Q: What does HSE06 hybrid DFT give for a F-on-C substitution complexed with a Si antisite on the C site in 4H-SiC (P6₃mc) (lowest-energy configuration for each charge state) (remark: not checked against measurements)?
A: The (+1/0) charge transition level above the VBM at -1.5% hydrostatic volume change is 2.874 eV, the (+1/0) charge transition level above the VBM at +1.5% hydrostatic volume change is 2.789 eV, the (+1/0) charge transition level above the VBM at -2% biaxial strain in the (001) plane is 2.533 eV, the ε(+1/0) − E_VBM for the lowest-energy orientation under [100] uniaxial stress at -1% strain is 2.760 eV and the ε(+1/0) − E_VBM for the lowest-energy orientation under [100] uniaxial stress at +1% strain is 2.853 eV.

Task: estimate the HSE06 hybrid DFT result for Zr on La's site next to interstitial O in hexagonal La2O3 (P-3m1) (in its lowest form at each charge) (remark: not checked against measurements).
Answer: (+1/-1) charge transition level above the VBM at -1.5% hydrostatic volume change 1.944 eV, (+1/-1) charge transition level above the VBM at +1.5% hydrostatic volume change 1.903 eV, (+1/-1) charge transition level above the VBM at -2% biaxial strain in the (001) plane 1.858 eV, (+1/-1) charge transition level above the VBM at +2% biaxial strain in the (001) plane 1.892 eV, ε(+1/-1) − E_VBM for the lowest-energy orientation under [100] uniaxial stress at -1% strain 1.914 eV and ε(+1/-1) − E_VBM for the lowest-energy orientation under [100] uniaxial stress at +1% strain 1.930 eV